When Mg2 P3 Rh5 (Cmc2<sub>1</sub>) is calculated with r²SCAN, the mean atomic volume is 14.1 Å³ per atom.

When F1 O6 Rb1 Te3 (R-3) is calculated with r²SCAN, the mean atomic volume is 17.4 Å³ per atom.

We ran r²SCAN on CaPd14Bi (P4/mmm) and found that its mean atomic volume is 15.9 Å³ per atom.

We ran r²SCAN on AuAsF6 (C2/c) and found that its mean atomic volume is 14.7 Å³ per atom.

When Na2 P1 S1 Se2 (C2/m) is calculated with r2SCAN+rVV10, the mean atomic volume is 24.4 Å³ per atom.

When Mg2 Sc4 Y1 (Cmmm) is calculated with r²SCAN, the mean atomic volume is 25.7 Å³ per atom.

We ran r2SCAN+U on Mn1 O4 Ti1 (P2/c) and found that its mean atomic volume is 9.7 Å³ per atom.

We ran r2SCAN+U on Co1 Fe1 O6 Yb2 (C2/m) and found that its mean atomic volume is 10.6 Å³ per atom.